First-principles data

Ni₂WSn (#225), with the lattice vectors of Ni₂MnSn / LDA / magnetization M 0.00 μB per atom
FeInGaO4 (R3m) / r2SCAN (remark: not the ground state) / magnetization M 0.60 μB per atom
MgGd3Co8 (R3m) / PBE+U / magnetization M 1.06 μB per atom
Nd2CuO4 (Fmmm) / HSE06 / magnetization M 0.00 μB per atom
gamma′-Ni₃Al, external pressure of 12 GPa / r2SCAN / magnetization M 0.21 μB per atom [expt.: Ni3Al (Pm-3m) at ambient pressure: saturation moment per atom 0.0563 μB (magnetization measurement)]
RuRhCo₂ (#8), +2% biaxial strain parallel to (010) / PBEsol / magnetization M 0.82 μB per atom
FeCoSn2 (P2/m) / PBE / magnetization M 0.38 μB per atom
GdLuO₃ (#62) / PBE+U / magnetization M 1.40 μB per atom
Na₂Mn₂Nb₄O₁₃ (#12) / PBE+U / magnetization M 0.00 μB per atom
NdFeO3 (Pm-3m), at 10 GPa / LAK (remark: not the ground state) / magnetization M 1.42 μB per atom
CuCrP₂O₇ (#5) / r2SCAN / magnetization M 0.27 μB per atom
MnS₂ (#166), with the lattice vectors of TaS₂ / rev-vdW-DF2 / magnetization M 0.98 μB per atom
CoPd (#166) / PBEsol / magnetization M 1.07 μB per atom [expt.: CoPd (phase not stated): saturation moment per atom 1.16 μB]
calcite-type CrBO₃ / LDA / magnetization M 0.00 μB per atom
CrPtTe₄ (#10) / rev-vdW-DF2 / magnetization M 0.45 μB per atom
L10 PtMn, -0.5% biaxial strain parallel to (110) / r2SCAN (remark: not the ground state) / magnetization M 2.22 μB per atom